DFT results

AlB2-type hafnium diboride [P6/mmm] | MS2 | C33 461 GPa | C44 279 GPa | C66 287 GPa